{"compound": "a-In-Zn-O (In:Zn = 1:2) containing an H_i defect", "system": "156-atom cell, configuration 3", "method": "HSE06 (relaxed in HSE06)", "remark": "a learned potential made the glass; not checked against measurements; the RPA puts such levels lower in energy", "thermodynamic transition level (+1/-1) below E_C (most favorable site per charge state, only hydride configurations at q = -1) [eV]": -1.04, "+1/-1 transition level depth below the conduction band edge, from the global-minimum site of each charge state [eV]": -0.61}